DFT results

According to LDA, NaSTl (#156) has an energy of formation of -0.70 eV/atom.
According to PET-OMat-S (machine-learned potential), Hf2WN3 (Immm) has an energy of formation of -1.19 eV/atom.
At the HSE level, Pd3Ni3GeSi2 (P-6) (remark: doubtful: it includes the strain energy of another functional's geometry) shows an energy of formation of -0.69 eV/atom.
According to r²SCAN, C2GeSn5 (#25) has an energy of formation of 0.61 eV/atom.
At the PET-MAD-S 1.6 (machine-learned potential) level, AsSeZn (#164) shows an energy of formation of -0.41 eV/atom.
According to GGA-PBEsol, AlCNbZr (#187) has an energy of formation of -0.65 eV/atom.
At the GGA-PBEsol level, Ge2N8SiSn3 (#160) (remark: doubtful: two programs disagree under PBEsol) shows an energy of formation of -0.04 eV/atom.
At the HSE level, Zn5Zr (#65) shows an energy of formation of -0.18 eV/atom.
At the LDA level, AsFrNa2O4 (#121) shows an energy of formation of -1.91 eV/atom.
According to r2SCAN-L, Ge2MoNb (#44) has an energy of formation of -0.07 eV/atom.
At the GGA-PBEsol level, Ba2InO8Rh3 (#160) shows an energy of formation of -1.48 eV/atom.
At the r²SCAN level, In2PdRh (#225) shows an energy of formation of -0.51 eV/atom.
According to vdW-DF3-opt2, Al2ScZn (#216) has an energy of formation of -0.17 eV/atom.
At the HSE level, manganese monosilicide (#221) (remark: doubtful: it includes the strain energy of another functional's geometry) shows an energy of formation of 0.60 eV/atom. Measurements on MnSi (P213) find a formation enthalpy of -60.2 kJ/mol.
At the GGA-PBEsol level, CLaN2O2Y (#156) shows an energy of formation of -2.22 eV/atom.
At the GGA-PBEsol level, Ag3Te4V (#215) shows an energy of formation of -0.10 eV/atom.
At the SCAN level, Au6CuPdSc4 (#107) (remark: doubtful: it includes the strain energy of another functional's geometry) shows an energy of formation of -0.95 eV/atom.
At the GGA-PBEsol level, FH3Lu4O4 (#6) shows an energy of formation of -2.67 eV/atom.
According to r²SCAN, Sn2GaO (R3m) has an energy of formation of -0.32 eV/atom.
According to GGA-PBEsol, CaCu2SiO4 (I-42m) has an energy of formation of -1.93 eV/atom.
According to RPA@PBEsol, Ta2CrMn2Co (C2/m) (remark: doubtful: it includes the strain energy of another functional's geometry) has an energy of formation of -0.18 eV/atom.
At the HSE level, CuV (#11) shows an energy of formation of 0.16 eV/atom.
According to GGA-PBEsol, AuGe2InLa (#119) has an energy of formation of -0.49 eV/atom.
According to PET-OMat-S (machine-learned potential), V6GeAs (Pm-3) has an energy of formation of -0.38 eV/atom.